DFT results

pristine Mo(110), surface Mo atom (bonded to H and 10 Mo, and to S of the adsorbate; 0.1 Å above the adsorbate-free surface's top heavy atom) beside reacted PhSH (split into C6H5S (on Mo) and H (on Mo)), surface concentration Γ = 0.89 nm⁻² by RPBE ΔSCF on r²SCAN+rVV10 geometries (remark: its lab check passed, but had no case like this; other products may be lower) -> Mo 3d5/2 XPS peak position on a Fermi-referenced binding-energy scale calibrated with one measured line 227.81 eV, Mo 3d5/2 chemical shift referenced to the substrate's own Mo 3d5/2 line -0.09 eV